Calculated properties

## InGa4AsSb4 in R3m, (11-20) surface, 6.5 Å film
DFT (LDA) results
ionisation energy: 4.86 eV

## LaVO4 in I41/a, no. 88, (0 0 1) slab, d_slab = 14.8 Å
WC results
ionisation energy: 6.61 eV

## Cs3K2AuAs2 in R-3m, no. 166, (11-20) slab, d_slab = 6.0 Å
HISS results
ionisation energy: 1.33 eV

## CsAuH3 in I4/mmm, no. 139, (1 0 0) slab, d_slab = 9.3 Å
DFT-PBEsol results
ionisation energy: 5.08 eV

## Na2LiCoH6 in P-3m1, no. 164, (11-20) slab, d_slab = 10.0 Å
DFT (LDA) results
ionisation energy: 4.12 eV

## ZnSe in R3m, no. 160, (11-20) slab, d_slab = 6.0 Å
DFT (LDA) results
ionisation energy: 5.93 eV
experiment: ZnSe (F-43m): ionisation energy = 6.7 eV (sum of band gap and electron affinity)

## YSeO3F in P21/m, no. 11, (0 1 0) slab, d_slab = 10.5 Å
hybrid DFT (HSE06) results
ionisation energy: 7.50 eV

## Cs2PbCl6 in P-3m1, no. 164, (10-10) slab, d_slab = 18.9 Å
DFT (LDA) results
ionisation energy: 6.39 eV

## BaCaSn, (001)-cut slab, around 10 Å in thickness
hybrid DFT (HSE06) results
ionisation energy: 2.55 eV

## K4CdBi2 in R-3m, no. 166, (11-20) slab, d_slab = 9.1 Å
DFT (r2SCAN) results
ionisation energy: 3.11 eV

## Ga2PBi in I-42d, (110) surface, 6.2 Å film
HISS results
ionisation energy: 5.03 eV

## SnGe2Se2Te in Cmc21, (100) surface, 8.7 Å film
DFT-PBEsol results
ionisation energy: 4.58 eV

## TeSe2, two-dimensional crystal
SCAN+rVV10 results
ionisation energy: 5.87 eV

## CaTiF6 in C2/m, (100) surface, 12.3 Å film
TASK results
ionisation energy: 9.80 eV

## Cs2TiF4Cl2 in C2/m, (010) surface, 10.3 Å film
DFT (r2SCAN) results
ionisation energy: 7.44 eV

## Nb4GeSe8 in F-43m, no. 216, (0 0 1) slab, d_slab = 10.4 Å
HSE12 results
ionisation energy: 5.28 eV

## Mg2Nb2O7 in C2/m, no. 12, (1 1 0) slab, d_slab = 5.2 Å
DFT (r2SCAN) results
ionisation energy: 7.56 eV

## InGa2As2Sb in Cm, no. 8, (0 1 0) slab, d_slab = 6.3 Å
WC results
ionisation energy: 4.86 eV

## Mg2CdO3 in Cc, no. 9, (0 1 0) slab, d_slab = 15.1 Å
HLE17 results
ionisation energy: 6.63 eV

## PbCd2SeTe2 in Cm, no. 8, (0 1 0) slab, d_slab = 6.8 Å
HSE12s results
ionisation energy: 5.38 eV

## Sr2Pb in Pnma, no. 62, (0 0 1) slab, d_slab = 20.2 Å
TASK results
ionisation energy: 2.07 eV

## KTaO3 in C2/c, (010) surface, 10.6 Å film
HISS results
ionisation energy: 7.64 eV

## Cs2In2As2S, (110)-cut slab, thickness ≈ 12 Å, indices referred to the ordered cell, Tl substituted for the outermost Cs
DFT (LDA) results
ionisation energy: 4.89 eV

## LaCrSe3 in Pnma, no. 62, (0 1 0) slab, d_slab = 7.9 Å
hybrid DFT (HSE06) results
ionisation energy: 5.24 eV

## MgPb2SSe2 in Imm2, no. 44, (1 0 0) slab, d_slab = 8.1 Å
hybrid DFT (HSE06) results
ionisation energy: 5.07 eV

## TeO3 in C2/m, sheet, 1 layer
N12-SX results
ionisation energy: 10.59 eV

## Ag2Cr2SiS6 in C2/m, no. 12, (0 1 0) slab, d_slab = 5.1 Å
HSE12 results
remark: not the ground state
ionisation energy: 5.50 eV

## GeP in R-3m, no. 166, two-dimensional crystal, 3 layers thick
MS1 results
ionisation energy: 5.16 eV

## CdInSbSe in R3m, no. 160, (11-20) slab, d_slab = 6.7 Å
DFT-PBEsol results
ionisation energy: 5.05 eV

## Mg2HgZn2Se5 in R3m, (11-20) surface, 4.1 Å film
hybrid DFT (HSE06) results
ionisation energy: 6.39 eV

## Cs2PoAt6 in Fm-3m, no. 225, (1 1 1) slab, d_slab = 13.8 Å
TASK results
ionisation energy: 5.70 eV

## Ca2ZrSnS6 in P21/c, no. 14, (0 1 0) slab, d_slab = 3.5 Å
PBE0@PBE results
ionisation energy: 6.27 eV